Relaxed structures from a DFT study of a Ga vacancy near the interface of pseudomorphic Al0.5Ga0.5N on GaN(0001)

They can include metastable forms and reference structures, such as a clean host or a free molecule. Learned potentials proposed many of the starting structures, and made any amorphous part.

A periodic cell (Al40Ga119N160, charge +2, net moment 1 μB), relaxed in r2SCAN:
319
Lattice="12.7344 0 0 0 11.0283 0 0 0 25.6158" pbc="T T T"
N -0.001 1.843 0.733
N 3.179 1.841 0.686
N 6.366 1.843 0.732
N 9.547 1.84 0.689
N 1.587 4.599 0.682
N 4.773 4.6 0.73
N 7.953 4.598 0.689
N 11.141 4.6 0.732
N 3.182 7.357 0.726
N 6.362 7.355 0.685
N 9.549 7.358 0.733
N 12.73 7.356 0.684
N 1.591 10.114 0.729
N 4.771 10.112 0.684
N 7.958 10.114 0.732
N 11.138 10.112 0.686
Ga 4.769 0.918 1.339
Ga 11.136 0.919 1.341
Ga 3.176 3.677 1.337
Ga 9.543 3.677 1.34
Ga 1.585 6.434 1.337
Ga 4.778 6.44 1.349
Ga 7.951 6.435 1.34
Ga 3.188 9.196 1.349
Ga 6.36 9.19 1.339
Ga 12.728 9.191 1.338
Ga 1.596 0.925 1.351
Ga 7.962 0.925 1.353
Ga 0.004 3.684 1.351
Ga 6.37 3.683 1.352
Ga 11.147 6.441 1.351
Ga 9.555 9.198 1.353
N 1.592 0.921 3.305
N 4.772 0.918 3.297
N 7.959 0.921 3.306
N 11.139 0.919 3.299
N -0.001 3.679 3.305
N 3.179 3.676 3.296
N 6.367 3.678 3.305
N 9.547 3.676 3.299
N 1.588 6.433 3.295
N 4.775 6.436 3.303
N 7.955 6.434 3.298
N 11.142 6.436 3.305
N 3.184 9.192 3.303
N 6.364 9.19 3.298
N 9.551 9.193 3.306
N 12.73 9.191 3.296
Ga 3.181 1.84 3.936
Ga 6.363 1.838 3.934
Ga 9.548 1.84 3.938
Ga 12.73 1.839 3.934
Ga 1.589 4.598 3.936
Ga 4.77 4.596 3.933
Ga 7.955 4.598 3.937
Ga 11.137 4.597 3.935
Ga 3.179 7.353 3.933
Ga 6.364 7.354 3.939
Ga 9.545 7.354 3.935
Ga 12.732 7.354 3.937
Ga 1.587 10.108 3.934
Ga 4.772 10.11 3.937
Ga 7.954 10.11 3.936
Ga 11.14 10.111 3.939
N 0.001 1.835 5.889
N 3.187 1.835 5.888
N 6.371 1.835 5.888
N 9.553 1.835 5.89
N 1.593 4.594 5.889
N 4.777 4.594 5.887
N 7.96 4.594 5.89
N 11.143 4.594 5.89
N 3.185 7.349 5.887
N 6.369 7.35 5.892
N 0.002 7.351 5.889
N 9.551 7.352 5.889
N 1.593 10.104 5.889
N 4.778 10.105 5.89
N 7.961 10.107 5.891
N 11.145 10.106 5.892
Ga 1.597 0.914 6.522
Ga 4.782 0.915 6.524
Ga 7.964 0.916 6.529
Ga 11.146 0.915 6.527
Ga 0.003 3.674 6.525
Ga 3.188 3.674 6.522
Ga 6.371 3.673 6.525
Ga 9.552 3.672 6.524
Ga 1.595 6.432 6.525
Ga 4.778 6.431 6.528
Ga 7.963 6.431 6.528
Ga 11.146 6.434 6.525
Ga 0.003 9.187 6.53
Ga 3.188 9.185 6.527
Ga 6.372 9.187 6.528
Ga 9.555 9.188 6.531
N 1.598 0.91 8.474
N 4.785 0.91 8.474
N 7.966 0.914 8.484
N 11.145 0.912 8.479
N 0.001 3.672 8.479
N 3.188 3.671 8.472
N 6.37 3.671 8.478
N 9.549 3.668 8.475
N 1.594 6.43 8.476
N 4.776 6.43 8.482
N 7.963 6.429 8.48
N 11.145 6.436 8.478
N 0.002 9.183 8.483
N 3.188 9.181 8.481
N 6.374 9.185 8.479
N 9.556 9.188 8.486
Ga 0.003 1.828 9.104
Ga 3.192 1.831 9.101
Ga 6.372 1.833 9.115
Ga 9.558 1.834 9.118
Ga 1.598 4.593 9.104
Ga 4.778 4.59 9.111
Ga 7.96 4.591 9.114
Ga 11.134 4.596 9.1
Ga 0.005 7.346 9.122
Ga 3.181 7.344 9.124
Ga 6.37 7.348 9.116
Ga 9.551 7.349 9.121
Ga 1.594 10.1 9.114
Ga 4.78 10.101 9.112
Ga 7.961 10.104 9.121
Ga 11.148 10.105 9.123
N 3.204 1.825 11.049
N 11.124 4.601 11.048
N 0.01 1.824 11.059
N 6.379 1.83 11.07
N 9.568 1.833 11.078
N 1.603 4.587 11.055
N 4.78 4.586 11.064
N 7.962 4.591 11.068
N 0.013 7.34 11.08
N 3.177 7.335 11.085
N 6.372 7.345 11.067
N 9.551 7.35 11.077
N 1.596 10.095 11.067
N 4.785 10.094 11.063
N 7.963 10.101 11.078
N 11.155 10.106 11.082
Ga 12.72 3.68 11.632
Ga 1.615 0.908 11.677
Ga 4.79 0.902 11.698
Ga 7.971 0.912 11.701
Ga 11.161 0.915 11.714
Ga 3.194 3.657 11.687
Ga 6.371 3.67 11.697
Ga 9.549 3.674 11.707
Ga 1.592 6.408 11.732
Ga 4.78 6.423 11.698
Ga 7.96 6.427 11.712
Ga 11.147 6.432 11.704
Ga 0.011 9.177 11.719
Ga 3.191 9.18 11.7
Ga 6.373 9.178 11.712
Ga 9.559 9.187 11.708
N 1.658 0.931 13.626
N 3.166 3.625 13.647
N 12.715 3.71 13.554
N 4.805 6.437 13.649
N 4.778 0.874 13.658
N 8.013 0.932 13.657
N 11.156 0.916 13.716
N 6.395 3.687 13.653
N 9.512 3.658 13.681
N 1.561 6.347 13.735
N 7.929 6.411 13.678
N 11.175 6.452 13.655
N 3.216 9.193 13.652
N 6.349 9.158 13.679
N 9.598 9.213 13.665
N 12.722 9.16 13.685
Al 3.232 1.808 14.242
Al 9.566 1.844 14.243
Ga 0.063 1.892 14.184
Al 1.561 4.485 14.193
Ga 6.382 1.83 14.258
Ga 4.765 4.585 14.255
Al 7.949 4.595 14.255
Ga 11.131 4.605 14.252
Al 0.013 7.331 14.308
Ga 3.167 7.325 14.266
Al 6.364 7.339 14.258
Ga 9.554 7.351 14.271
Ga 1.602 10.111 14.261
Al 4.786 10.087 14.254
Ga 7.967 10.103 14.27
Al 11.168 10.105 14.254
N 1.404 3.82 16.004
N 3.3 1.745 16.139
N 0.544 2.315 16.069
N 9.504 1.847 16.154
N 6.421 1.864 16.222
N 4.753 4.596 16.226
N 7.891 4.578 16.155
N 11.094 4.659 16.23
N 6.328 7.315 16.157
N 9.54 7.375 16.233
N 12.57 7.415 16.152
N 3.389 7.49 16.175
N 4.77 10.076 16.154
N 7.988 10.132 16.237
N 11.11 10.105 16.161
N 1.612 10.184 16.228
Ga 4.848 0.877 16.815
Al 7.931 0.921 16.802
Al 1.734 0.966 16.79
Ga 3.199 3.559 16.806
Al 6.347 3.676 16.796
Ga 9.49 3.706 16.821
Al 4.787 6.406 16.819
Ga 7.934 6.425 16.81
Al 11.118 6.481 16.817
Ga 0.026 9.178 16.821
Al 3.183 9.249 16.809
Ga 6.36 9.162 16.805
Al 9.53 9.169 16.801
Ga 10.855 0.778 16.902
Al 12.571 3.825 16.936
N 7.997 0.95 18.693
N 1.627 0.963 18.677
N 6.383 3.702 18.691
N 4.805 6.452 18.7
N 11.146 6.468 18.71
N 3.212 9.237 18.695
N 9.583 9.227 18.693
N 4.756 0.901 18.773
N 11.106 0.923 18.767
N 3.135 3.65 18.752
N 9.496 3.673 18.775
N 12.719 3.731 18.758
N 7.913 6.421 18.769
N 6.334 9.173 18.765
N 12.698 9.201 18.773
N 1.55 6.426 18.939
Al 3.19 1.834 19.346
Ga 0.021 1.858 19.343
Ga 6.373 1.853 19.35
Al 1.585 4.581 19.346
Ga 4.766 4.603 19.342
Al 7.927 4.605 19.346
Ga 3.195 7.379 19.314
Al 6.354 7.355 19.343
Al 12.698 7.375 19.321
Ga 1.595 10.13 19.342
Al 4.775 10.111 19.345
Ga 7.958 10.121 19.343
Al 9.518 1.867 19.365
Ga 11.097 4.641 19.394
Ga 9.534 7.371 19.35
Al 11.136 10.099 19.358
N 3.145 1.823 21.23
N 9.509 1.828 21.239
N 1.55 4.574 21.235
N 7.91 4.583 21.234
N 6.323 7.338 21.231
N 12.68 7.347 21.227
N 4.737 10.095 21.232
N 11.097 10.103 21.235
N 0.024 1.863 21.291
N 6.396 1.865 21.304
N 4.795 4.617 21.297
N 11.153 4.627 21.329
N 3.211 7.383 21.291
N 9.567 7.383 21.306
N 1.617 10.142 21.298
N 7.983 10.137 21.3
Al 1.592 0.93 21.875
Ga 4.764 0.918 21.873
Al 7.955 0.927 21.879
Ga 11.128 0.924 21.881
Ga 3.171 3.675 21.877
Al 6.361 3.686 21.876
Ga 9.522 3.682 21.89
Al 12.726 3.688 21.875
Ga 1.574 6.442 21.855
Al 4.77 6.443 21.867
Ga 7.938 6.437 21.876
Al 11.134 6.454 21.883
Al 3.183 9.202 21.868
Ga 6.352 9.19 21.873
Al 9.544 9.204 21.878
Ga 12.722 9.196 21.872
N 1.621 0.948 23.766
N 4.736 0.905 23.829
N 7.989 0.946 23.77
N 11.103 0.908 23.831
N 0.028 3.702 23.766
N 3.143 3.662 23.83
N 6.395 3.704 23.768
N 9.507 3.662 23.839
N 1.55 6.42 23.819
N 7.918 6.419 23.832
N 4.804 6.46 23.762
N 11.171 6.464 23.772
N 3.213 9.218 23.762
N 6.328 9.176 23.829
N 9.58 9.22 23.769
N 12.695 9.179 23.827
Ga 0 1.848 24.398
Al 3.176 1.842 24.403
Ga 6.366 1.847 24.395
Al 9.541 1.842 24.408
Al 1.582 4.602 24.398
Ga 4.773 4.605 24.394
Al 7.947 4.601 24.407
Ga 11.141 4.606 24.395
Ga 3.18 7.361 24.387
Al 6.356 7.356 24.401
Ga 9.547 7.363 24.397
Al 12.727 7.358 24.4
Ga 1.592 10.119 24.392
Al 4.767 10.113 24.4
Ga 7.957 10.118 24.397
Al 11.135 10.114 24.404

A periodic cell (Al40Ga119N160, charge +2, net moment 1 μB), relaxed in r2SCAN:
319
Lattice="12.7344 0 0 0 11.0283 0 0 0 25.6158" pbc="T T T"
N 0.001 1.824 0.74
N 3.181 1.822 0.694
N 6.367 1.825 0.737
N 9.549 1.822 0.692
N 1.589 4.581 0.69
N 4.776 4.585 0.735
N 7.956 4.581 0.692
N 11.143 4.584 0.734
N -0.001 7.335 0.686
N 3.183 7.337 0.732
N 6.362 7.336 0.683
N 9.553 7.338 0.729
N 1.592 10.091 0.728
N 4.769 10.091 0.683
N 7.96 10.096 0.73
N 11.143 10.091 0.684
Ga 4.769 0.9 1.346
Ga 11.136 0.9 1.346
Ga 3.177 3.66 1.348
Ga 9.545 3.66 1.347
Ga 1.585 6.416 1.35
Ga 7.952 6.419 1.342
Ga 6.36 9.174 1.341
Ga 12.729 9.171 1.346
Ga 1.596 0.906 1.357
Ga 7.963 0.908 1.357
Ga 0.004 3.667 1.359
Ga 6.371 3.667 1.359
Ga 4.779 6.424 1.36
Ga 11.147 6.424 1.359
Ga 3.187 9.178 1.357
Ga 9.556 9.18 1.353
N 1.593 0.918 3.312
N 4.771 0.915 3.304
N 7.96 0.917 3.309
N 11.141 0.915 3.304
N 0.002 3.676 3.313
N 3.179 3.674 3.307
N 6.366 3.676 3.312
N 9.549 3.673 3.304
N 1.589 6.429 3.307
N 4.775 6.432 3.313
N 7.956 6.431 3.299
N 11.145 6.432 3.313
N 3.184 9.187 3.31
N 6.364 9.187 3.298
N 9.552 9.189 3.306
N 12.732 9.185 3.303
Ga 3.184 1.838 3.939
Ga 6.366 1.835 3.932
Ga 9.55 1.836 3.936
Ga 12.732 1.837 3.936
Ga 1.592 4.594 3.943
Ga 4.772 4.592 3.938
Ga 7.959 4.596 3.934
Ga 11.142 4.592 3.937
Ga 0.001 7.351 3.942
Ga 3.18 7.35 3.938
Ga 6.368 7.353 3.934
Ga 9.548 7.352 3.931
Ga 1.59 10.107 3.933
Ga 4.776 10.108 3.935
Ga 7.957 10.107 3.931
Ga 11.142 10.108 3.935
N 6.368 1.846 5.892
N 9.549 1.847 5.894
N 3.184 1.852 5.903
N 12.732 1.851 5.901
N 1.591 4.605 5.909
N 4.771 4.602 5.902
N 7.959 4.606 5.893
N 11.144 4.602 5.902
N 0.002 7.361 5.905
N 3.179 7.361 5.903
N 6.368 7.363 5.893
N 9.549 7.363 5.891
N 1.591 10.12 5.892
N 4.776 10.119 5.894
N 7.958 10.119 5.891
N 11.141 10.119 5.894
Ga 1.59 0.929 6.516
Ga 4.778 0.929 6.517
Ga 7.958 0.928 6.521
Ga 11.139 0.93 6.517
Ga 0.001 3.688 6.531
Ga 3.181 3.688 6.532
Ga 6.369 3.683 6.516
Ga 9.547 3.684 6.517
Ga 1.591 6.442 6.532
Ga 4.778 6.445 6.515
Ga 7.958 6.444 6.517
Ga 11.137 6.445 6.516
Ga 3.183 9.205 6.517
Ga 6.368 9.202 6.519
Ga 9.548 9.201 6.518
Ga 12.733 9.206 6.517
N 1.59 0.939 8.481
N 4.778 0.941 8.479
N 7.958 0.94 8.486
N 11.138 0.942 8.479
N 0.005 3.701 8.516
N 3.176 3.701 8.514
N 6.37 3.693 8.479
N 9.546 3.693 8.478
N 1.591 6.45 8.514
N 4.78 6.457 8.479
N 7.958 6.452 8.479
N 11.135 6.456 8.48
N 3.184 9.219 8.481
N 6.368 9.213 8.48
N 9.548 9.213 8.482
N 12.732 9.219 8.48
Ga 3.186 1.846 9.095
Ga 12.73 1.846 9.1
Ga 6.368 1.858 9.111
Ga 9.549 1.859 9.109
Ga 1.591 4.619 9.133
Ga 4.79 4.621 9.091
Ga 7.959 4.617 9.102
Ga 11.125 4.62 9.094
Ga 3.197 7.385 9.09
Ga 6.373 7.379 9.102
Ga 9.542 7.378 9.104
Ga 12.719 7.386 9.088
Ga 1.59 10.133 9.106
Ga 4.782 10.135 9.104
Ga 7.957 10.132 9.11
Ga 11.136 10.135 9.103
N 3.188 1.849 11.06
N 12.727 1.85 11.069
N 6.364 1.868 11.079
N 9.552 1.87 11.074
N 4.798 4.631 11.057
N 7.961 4.628 11.066
N 11.116 4.63 11.059
N 3.203 7.405 11.058
N 6.373 7.388 11.064
N 9.542 7.385 11.069
N 12.712 7.407 11.054
N 1.589 10.148 11.074
N 4.785 10.148 11.068
N 7.956 10.139 11.076
N 11.134 10.149 11.067
N 1.594 4.636 11.226
Ga 3.261 3.665 11.642
Ga 12.657 3.669 11.643
Ga 1.589 6.566 11.625
Ga 4.782 0.944 11.716
Ga 7.96 0.948 11.699
Ga 11.13 0.945 11.717
Ga 1.591 0.955 11.708
Ga 6.384 3.705 11.697
Ga 9.533 3.702 11.709
Ga 4.79 6.469 11.681
Ga 7.956 6.463 11.701
Ga 11.126 6.468 11.68
Ga 3.193 9.248 11.687
Ga 6.368 9.222 11.706
Ga 9.547 9.223 11.695
Ga 12.722 9.247 11.694
N 0.011 3.739 13.643
Al 1.599 4.657 13.583
N 4.809 6.483 13.637
N 11.167 6.481 13.633
N 3.211 9.26 13.643
N 1.621 1 13.672
N 4.729 0.954 13.694
N 7.99 0.972 13.658
N 11.125 0.953 13.695
N 3.172 3.703 13.654
N 6.396 3.729 13.657
N 9.521 3.693 13.683
N 7.926 6.448 13.672
N 1.562 6.497 13.651
N 6.33 9.212 13.679
N 9.587 9.248 13.656
N 12.705 9.225 13.663
Ga 3.193 7.398 14.225
Al 6.371 7.391 14.245
Al 12.72 7.4 14.2
Ga 0.006 1.902 14.302
Al 3.175 1.903 14.28
Ga 6.37 1.872 14.271
Al 9.55 1.872 14.262
Ga 4.786 4.639 14.263
Al 7.958 4.63 14.255
Ga 11.132 4.64 14.271
Ga 9.545 7.391 14.255
Ga 7.96 10.144 14.268
Ga 1.592 10.163 14.261
Al 4.773 10.157 14.255
Al 11.145 10.155 14.256
N 6.352 7.368 16.143
N 3.448 7.538 16.137
N 12.481 7.487 16.069
N 9.518 1.844 16.161
N 6.399 1.882 16.233
N 3.121 1.965 16.189
N 4.811 4.643 16.228
N 7.922 4.601 16.155
N 11.153 4.648 16.232
N 9.561 7.402 16.217
N 1.619 10.209 16.227
N 4.74 10.158 16.155
N 7.989 10.152 16.227
N 11.118 10.15 16.157
N 0.059 2.019 16.269
Al 7.963 0.935 16.802
Al 1.59 1.011 16.826
Ga 4.766 0.977 16.816
Ga 11.142 0.976 16.816
Al 6.386 3.69 16.805
Ga 9.521 3.683 16.811
Al 4.844 6.442 16.8
Ga 7.951 6.449 16.805
Al 11.082 6.442 16.804
Ga 6.361 9.219 16.798
Al 9.555 9.223 16.792
Ga 0.008 9.26 16.808
Al 3.182 9.293 16.803
Ga 3.248 3.785 16.958
Al 12.652 3.817 16.98
N 1.474 5.302 17.279
N 1.517 6.116 18.482
N 1.623 0.913 18.713
N 7.99 0.923 18.692
N 6.402 3.675 18.694
N 4.831 6.407 18.677
N 11.14 6.402 18.678
N 12.716 9.112 18.744
N 3.197 9.16 18.679
N 9.582 9.188 18.682
N 4.743 0.865 18.765
N 11.104 0.86 18.765
N 9.507 3.632 18.766
N 12.716 3.611 18.817
N 7.922 6.395 18.759
N 6.333 9.15 18.752
N 3.192 3.588 18.859
Ga 3.211 7.28 19.247
Al 12.698 7.265 19.243
Al 9.54 1.807 19.347
Al 7.95 4.572 19.346
Al 6.371 7.335 19.339
Ga 9.54 7.344 19.343
Ga 1.594 10.076 19.348
Al 4.773 10.068 19.335
Ga 7.965 10.098 19.338
Al 11.134 10.063 19.333
Al 3.192 1.764 19.382
Ga 6.377 1.817 19.351
Ga 12.718 1.76 19.393
Al 1.582 4.411 19.417
Ga 4.817 4.569 19.391
Ga 11.103 4.57 19.398
N 12.723 7.268 21.143
N 9.516 1.786 21.232
N 7.921 4.547 21.23
N 3.19 7.314 21.216
N 6.327 7.304 21.221
N 11.111 10.047 21.217
N 4.734 10.05 21.218
N 0.027 1.807 21.333
N 3.146 1.771 21.256
N 6.395 1.827 21.302
N 1.556 4.526 21.261
N 4.812 4.583 21.322
N 11.162 4.581 21.327
N 9.584 7.342 21.291
N 1.619 10.089 21.291
N 7.989 10.1 21.292
Al 3.182 9.148 21.849
Ga 12.727 9.132 21.849
Al 1.594 0.878 21.899
Ga 4.77 0.873 21.888
Al 7.962 0.892 21.879
Ga 11.125 0.87 21.891
Ga 3.187 3.625 21.901
Al 6.378 3.648 21.892
Ga 9.528 3.637 21.894
Al 12.724 3.634 21.899
Ga 1.581 6.387 21.872
Al 4.775 6.409 21.866
Ga 7.948 6.401 21.878
Al 11.152 6.408 21.865
Ga 6.358 9.157 21.873
Al 9.553 9.164 21.872
N 3.218 9.174 23.742
N 1.627 0.908 23.78
N 4.741 0.87 23.834
N 7.993 0.917 23.766
N 11.104 0.87 23.836
N 3.15 3.629 23.841
N 9.513 3.632 23.839
N 0.033 3.669 23.779
N 6.403 3.673 23.775
N 1.556 6.388 23.817
N 4.803 6.436 23.753
N 7.923 6.391 23.827
N 11.185 6.436 23.753
N 6.332 9.147 23.822
N 12.699 9.134 23.806
N 9.585 9.188 23.76
Ga 0.002 1.811 24.411
Al 3.181 1.807 24.419
Ga 6.372 1.816 24.409
Al 9.545 1.811 24.416
Al 1.587 4.568 24.414
Ga 4.781 4.579 24.405
Al 7.954 4.573 24.417
Ga 11.146 4.579 24.404
Ga 3.186 7.33 24.404
Al 6.361 7.33 24.404
Ga 9.557 7.334 24.397
Al 12.732 7.326 24.41
Ga 1.596 10.076 24.396
Al 4.769 10.078 24.404
Ga 7.963 10.09 24.4
Al 11.14 10.078 24.405

A periodic cell (Al40Ga119N160, charge +3), relaxed in r2SCAN:
319
Lattice="12.7344 0 0 0 11.0283 0 0 0 25.6158" pbc="T T T"
N 6.363 1.848 0.735
N 9.545 1.845 0.693
N 3.176 1.851 0.685
N 12.733 1.852 0.732
N 1.585 4.607 0.682
N 4.769 4.605 0.73
N 7.952 4.602 0.692
N 11.143 4.605 0.73
N 3.178 7.361 0.729
N 6.358 7.36 0.689
N 9.55 7.36 0.735
N 12.732 7.358 0.683
N 1.589 10.12 0.734
N 4.767 10.118 0.688
N 7.956 10.118 0.735
N 11.139 10.117 0.69
Ga 1.593 0.934 1.363
Ga 4.763 0.926 1.351
Ga 7.96 0.93 1.364
Ga 11.135 0.925 1.353
Ga 0.003 3.69 1.365
Ga 3.172 3.684 1.354
Ga 6.367 3.688 1.364
Ga 9.543 3.682 1.352
Ga 1.582 6.438 1.356
Ga 4.775 6.445 1.364
Ga 7.949 6.439 1.351
Ga 11.146 6.444 1.364
Ga 3.185 9.202 1.363
Ga 6.357 9.196 1.352
Ga 9.553 9.202 1.363
Ga 12.725 9.194 1.352
N 1.593 0.926 3.314
N 4.771 0.924 3.305
N 7.962 0.924 3.312
N 11.144 0.923 3.307
N 0.004 3.683 3.316
N 3.179 3.681 3.308
N 6.367 3.683 3.313
N 9.552 3.68 3.307
N 1.59 6.435 3.309
N 4.775 6.438 3.314
N 7.958 6.437 3.304
N 11.147 6.437 3.315
N -0.001 9.191 3.306
N 3.185 9.194 3.312
N 6.366 9.194 3.304
N 9.554 9.196 3.311
Ga 0 1.843 3.945
Ga 3.185 1.844 3.947
Ga 6.367 1.841 3.937
Ga 9.553 1.842 3.942
Ga 4.774 4.598 3.943
Ga 7.962 4.6 3.941
Ga 11.145 4.598 3.945
Ga 0.003 7.356 3.948
Ga 3.182 7.355 3.944
Ga 6.37 7.357 3.94
Ga 9.552 7.356 3.938
Ga 1.591 10.113 3.937
Ga 4.777 10.114 3.94
Ga 7.96 10.112 3.939
Ga 11.145 10.113 3.942
Ga 1.593 4.6 3.951
N 0.004 1.842 5.91
N 3.188 1.841 5.909
N 6.374 1.836 5.894
N 9.557 1.837 5.9
N 1.596 4.595 5.915
N 4.777 4.592 5.905
N 7.967 4.596 5.898
N 11.152 4.593 5.909
N 0.009 7.35 5.91
N 3.185 7.35 5.906
N 6.375 7.352 5.896
N 9.557 7.352 5.897
N 1.596 10.109 5.896
N 4.781 10.108 5.896
N 7.966 10.107 5.897
N 11.149 10.108 5.9
Ga 1.596 0.915 6.524
Ga 4.785 0.917 6.519
Ga 7.965 0.916 6.523
Ga 11.146 0.915 6.526
Ga 0.007 3.677 6.541
Ga 3.187 3.677 6.537
Ga 6.376 3.673 6.518
Ga 9.556 3.673 6.524
Ga 1.598 6.43 6.539
Ga 4.784 6.434 6.519
Ga 7.967 6.434 6.523
Ga 11.146 6.434 6.525
Ga 0.006 9.192 6.524
Ga 3.188 9.193 6.521
Ga 6.374 9.19 6.521
Ga 9.557 9.189 6.527
N 1.598 0.907 8.492
N 4.789 0.913 8.48
N 7.97 0.913 8.488
N 11.149 0.908 8.491
N 0.015 3.674 8.531
N 3.186 3.674 8.522
N 6.381 3.669 8.482
N 9.562 3.668 8.488
N 1.602 6.421 8.523
N 4.791 6.432 8.481
N 7.973 6.429 8.486
N 11.15 6.429 8.491
N 0.009 9.186 8.488
N 3.192 9.191 8.486
N 6.379 9.187 8.482
N 9.562 9.184 8.494
Ga 0.005 1.816 9.104
Ga 3.197 1.815 9.094
Ga 6.379 1.831 9.105
Ga 9.56 1.83 9.108
Ga 1.603 4.592 9.141
Ga 4.801 4.597 9.092
Ga 7.971 4.592 9.102
Ga 11.138 4.597 9.107
Ga 9.559 7.347 9.117
Ga 0 7.355 9.103
Ga 3.208 7.357 9.097
Ga 6.385 7.352 9.104
Ga 1.598 10.096 9.117
Ga 4.791 10.104 9.103
Ga 7.968 10.103 9.11
Ga 11.154 10.099 9.116
N 0.003 1.803 11.079
N 3.201 1.8 11.062
N 6.38 1.828 11.074
N 9.567 1.827 11.076
N 4.811 4.595 11.06
N 7.978 4.591 11.067
N 11.134 4.598 11.085
N 6.391 7.347 11.066
N 9.57 7.339 11.092
N 0.002 7.355 11.072
N 3.219 7.362 11.06
N 1.595 10.088 11.092
N 4.799 10.1 11.066
N 7.973 10.098 11.078
N 11.161 10.09 11.09
N 1.61 4.588 11.251
Ga 3.281 3.617 11.632
Ga 12.673 3.622 11.644
Ga 1.605 0.896 11.694
Ga 4.803 0.895 11.7
Ga 7.971 0.905 11.691
Ga 11.139 0.889 11.709
Ga 6.399 3.665 11.683
Ga 9.545 3.66 11.7
Ga 4.803 6.436 11.69
Ga 7.972 6.425 11.701
Ga 11.16 6.434 11.717
Ga 1.618 6.525 11.657
Ga 0.007 9.176 11.735
Ga 3.21 9.196 11.701
Ga 6.383 9.179 11.703
Ga 9.559 9.18 11.699
N 6.418 3.684 13.646
Al 1.625 4.59 13.569
N 4.832 6.441 13.64
N 3.231 9.206 13.65
N 1.632 0.922 13.663
N 4.758 0.896 13.677
N 8.001 0.924 13.654
N 11.127 0.87 13.693
N 3.198 3.634 13.658
N 9.533 3.64 13.68
N 0.027 3.67 13.665
N 1.606 6.422 13.663
N 7.953 6.406 13.677
N 11.219 6.441 13.707
N 12.729 9.109 13.747
N 6.35 9.164 13.679
N 9.598 9.195 13.663
Ga 0.011 1.808 14.245
Al 3.197 1.821 14.225
Al 9.559 1.815 14.244
Ga 4.809 4.604 14.225
Al 7.973 4.59 14.235
Ga 11.138 4.582 14.247
Al 6.387 7.347 14.249
Al 4.79 10.1 14.248
Ga 6.383 1.831 14.251
Al 0.075 7.281 14.301
Ga 9.565 7.347 14.259
Ga 3.228 7.351 14.335
Ga 1.619 10.085 14.27
Ga 7.97 10.098 14.263
Al 11.161 10.071 14.262
N 3.142 1.829 16.139
N 7.934 4.583 16.14
N 0.022 1.833 16.22
N 9.523 1.795 16.152
N 6.408 1.869 16.224
N 4.842 4.626 16.203
N 11.121 4.596 16.225
N 6.375 7.328 16.15
N 3.339 7.444 16.206
N 9.598 7.365 16.226
N 11.137 10.032 16.168
N 1.631 10.129 16.241
N 4.762 10.121 16.15
N 8 10.119 16.23
N 0.084 7.187 16.357
Ga 11.1 0.847 16.801
Al 1.596 0.915 16.803
Ga 4.814 0.892 16.792
Al 7.958 0.905 16.792
Ga 9.472 3.635 16.802
Al 6.416 3.683 16.785
Ga 7.953 6.432 16.794
Al 11.052 6.382 16.845
Al 4.771 6.482 16.758
Al 3.214 9.172 16.759
Ga 6.363 9.179 16.784
Al 9.549 9.179 16.804
Ga 3.491 3.525 16.866
Al 12.401 3.493 16.896
Ga 0.037 9.21 16.856
N 0.951 6.264 17.022
N 1.089 6.337 18.294
N 4.73 0.943 18.747
N 7.976 0.949 18.685
N 1.613 0.952 18.689
N 3.126 3.689 18.711
N 6.382 3.714 18.678
N 12.711 3.665 18.679
N 4.824 6.458 18.673
N 11.08 6.45 18.71
N 9.567 9.218 18.696
N 3.213 9.262 18.678
N 11.087 0.909 18.753
N 9.49 3.656 18.755
N 7.91 6.413 18.753
N 6.319 9.185 18.754
N 12.677 9.225 18.783
Al 1.529 4.546 19.245
Al 3.159 1.829 19.348
Al 9.519 1.838 19.346
Ga 6.373 1.863 19.344
Al 7.934 4.602 19.346
Al 6.393 7.371 19.334
Al 12.555 7.441 19.325
Ga 7.95 10.13 19.343
Al 4.79 10.165 19.334
Ga 12.719 1.799 19.369
Ga 4.798 4.629 19.359
Ga 11.079 4.61 19.38
Ga 9.49 7.381 19.366
Ga 3.463 7.543 19.386
Ga 1.59 10.135 19.362
Al 11.094 10.134 19.357
N 1.533 4.62 21.12
N 3.129 1.845 21.216
N 9.502 1.828 21.226
N 7.907 4.587 21.226
N 6.316 7.346 21.216
N 12.684 7.342 21.179
N 4.725 10.111 21.215
N 11.09 10.104 21.233
N 0.018 1.872 21.297
N 6.386 1.872 21.291
N 4.79 4.627 21.287
N 11.153 4.624 21.3
N 3.199 7.388 21.256
N 9.561 7.386 21.306
N 1.61 10.148 21.299
N 7.975 10.141 21.294
Al 1.584 0.943 21.889
Ga 4.757 0.937 21.883
Al 7.95 0.933 21.883
Ga 11.113 0.928 21.895
Ga 3.152 3.697 21.862
Al 6.363 3.687 21.885
Ga 9.517 3.674 21.893
Al 12.724 3.699 21.861
Ga 1.556 6.445 21.851
Al 4.784 6.441 21.887
Ga 7.933 6.437 21.892
Al 11.124 6.449 21.881
Al 3.175 9.235 21.888
Ga 6.347 9.203 21.882
Al 9.536 9.21 21.89
Ga 12.709 9.207 21.881
N 0.036 3.716 23.743
N 4.729 0.914 23.823
N 11.101 0.914 23.833
N 1.619 0.953 23.765
N 7.985 0.953 23.766
N 3.131 3.676 23.803
N 6.39 3.711 23.765
N 9.507 3.668 23.832
N 1.549 6.427 23.791
N 7.913 6.425 23.831
N 4.798 6.468 23.758
N 11.173 6.468 23.757
N 3.211 9.221 23.76
N 6.322 9.183 23.825
N 9.577 9.225 23.77
N 12.692 9.179 23.82
Al 9.537 1.847 24.421
Al 3.17 1.853 24.412
Ga 6.364 1.853 24.412
Ga 12.733 1.859 24.408
Al 1.579 4.609 24.41
Ga 4.769 4.609 24.407
Al 7.945 4.605 24.421
Ga 11.142 4.611 24.405
Ga 3.178 7.367 24.408
Al 6.355 7.365 24.418
Ga 9.548 7.369 24.411
Al 12.723 7.362 24.411
Ga 1.587 10.126 24.411
Al 4.765 10.121 24.416
Ga 7.955 10.126 24.412
Al 11.13 10.119 24.418
